Computed values

one HF molecule on free-standing graphene with a 16-atom hole (four rings, fused as in pyrene) whose 10 rim atoms are replaced by O
functional: rev-vdW-DF2 on r2SCAN+rVV10 geometries
remark: r2SCAN+rVV10 missed its lab check on the few such cases measured
adsorption energy E_ads in the physisorbed state (negative when bound): -0.198 eV

bare InP (110) surface, reaction InCl(g) → InCl* (adsorption of a growth species), simulation box cross-sectional area: 1.47 nm2
functional: rev-vdW-DF2//r2SCAN+rVV10
remark: not checked against measurements
binding energy of the adsorbate (negative if bound): -1.42 eV

atomic H on the stepped Rh(211) surface, 1.4 H atoms/nm², most stable site
functional: r2SCAN+rVV10 on rescaled rev-vdW-DF2 geometries
remark: the same calculation in rev-vdW-DF2 missed its lab check on pure metals; the slab may have a lower magnetic state
adsorption energy of H relative to ½ H2(g) (negative = exothermic): -0.70 eV

atomic O adsorbed on ferromagnetic Ni(100), oxygen in the energetically favored site, area density 1.8 nm⁻²
functional: RPBE on rescaled rev-vdW-DF2 geometries
remark: the same calculation in rev-vdW-DF2 missed its lab check on pure metals
energy change on adsorbing one oxygen atom from gaseous H2O, leaving H2 in the gas phase (negative if energy is released): 0.03 eV